N2OZr2 (No. 139) by PET-MAD-S 1.6 (machine-learned potential) -> elastic constant C44 18.20 GPa, Poisson's ratio (Hill average) 0.375, longitudinal speed of sound in a polycrystal 6.772 km/s, transverse speed of sound in a polycrystal 3.029 km/s, elastic Debye temperature 389.5 K
Al3PNSb (P3m1) by PET-OMAD-S (machine-learned potential) -> elastic constant C44 29.98 GPa, Poisson's ratio (Hill average) 0.388, longitudinal speed of sound in a polycrystal 5.189 km/s, transverse speed of sound in a polycrystal 2.224 km/s, elastic Debye temperature 280.4 K
B2 LaMg (No. 221) by PBEsol -> elastic constant C44 39.23 GPa, Poisson's ratio (Hill average) 0.254, longitudinal speed of sound in a polycrystal 3.817 km/s, transverse speed of sound in a polycrystal 2.193 km/s, elastic Debye temperature 233.9 K
CaIO6Tl (No. 149) by SevenNet-0+D3(BJ) (machine-learned potential) -> elastic constant C44 34.32 GPa, Poisson's ratio (Hill average) 0.320, longitudinal speed of sound in a polycrystal 4.756 km/s, transverse speed of sound in a polycrystal 2.448 km/s, elastic Debye temperature 336.6 K
CuIr2Zn5 (No. 139) by MACE-MPA-0 (machine-learned potential) -> elastic constant C44 82.84 GPa, Poisson's ratio (Hill average) 0.338, longitudinal speed of sound in a polycrystal 4.494 km/s, transverse speed of sound in a polycrystal 2.225 km/s, elastic Debye temperature 310.3 K
Rh2Zr (No. 194) by SevenNet-0 (machine-learned potential) -> elastic constant C44 7.48 GPa, Poisson's ratio (Hill average) 0.450, longitudinal speed of sound in a polycrystal 4.506 km/s, transverse speed of sound in a polycrystal 1.360 km/s, elastic Debye temperature 181.2 K
IrLiSnZr (No. 216) by AM05 -> elastic constant C44 106.2 GPa, Poisson's ratio (Hill average) 0.276, longitudinal speed of sound in a polycrystal 5.022 km/s, transverse speed of sound in a polycrystal 2.795 km/s, elastic Debye temperature 364.1 K
Hg3SSe2 (No. 119) by Stillinger-Weber (force field) -> elastic constant C44 24.66 GPa, Poisson's ratio (Hill average) 0.339, longitudinal speed of sound in a polycrystal 3.218 km/s, transverse speed of sound in a polycrystal 1.587 km/s, elastic Debye temperature 176.7 K
MgCd2ZnTe4 (R3m) by MACE-MPA-0 (machine-learned potential) -> elastic constant C44 11.08 GPa, Poisson's ratio (Hill average) 0.335, longitudinal speed of sound in a polycrystal 3.280 km/s, transverse speed of sound in a polycrystal 1.633 km/s, elastic Debye temperature 167.6 K
NbSb2Si2Zr (No. 99) by PET-OMat-S (machine-learned potential) -> elastic constant C44 91.02 GPa, Poisson's ratio (Hill average) 0.212, longitudinal speed of sound in a polycrystal 5.690 km/s, transverse speed of sound in a polycrystal 3.440 km/s, elastic Debye temperature 420.6 K
AgIn2Sn (No. 99) by PET-OMat-S (machine-learned potential) -> elastic constant C44 1.39 GPa, Poisson's ratio (Hill average) 0.441, longitudinal speed of sound in a polycrystal 2.567 km/s, transverse speed of sound in a polycrystal 0.833 km/s, elastic Debye temperature 96.94 K
Al2Ca3S6 (No. 146) by PET-OMAD-S (machine-learned potential) -> elastic constant C44 9.82 GPa, Poisson's ratio (Hill average) 0.281, longitudinal speed of sound in a polycrystal 4.281 km/s, transverse speed of sound in a polycrystal 2.361 km/s, elastic Debye temperature 270.5 K